{"compound": "tantalum chloride TaCl4", "space_group": "C2/m, monoclinic", "method": "DFT (r2SCAN)", "formation enthalpy [eV atom⁻¹]": -1.56, "observed": "formation enthalpy = -705 kJ/mol (monoclinic, 298 K)"}
{"compound": "BaIrO3", "space_group": "Pm-3m", "method": "r2SCAN+D3", "formation enthalpy [eV atom⁻¹]": -1.75}
{"compound": "Ca2MgSi2O7", "space_group": "P-42_1m, tetragonal", "method": "HSE06+D3", "formation enthalpy [eV atom⁻¹]": -3.16, "observed": "formation enthalpy = -3864.8 kJ/mol, or -3.338 eV/atom (akermanite, 298 K)"}
{"compound": "GdFeO3-type BaZrS3", "method": "r2SCAN-L", "formation enthalpy [eV atom⁻¹]": -2.08}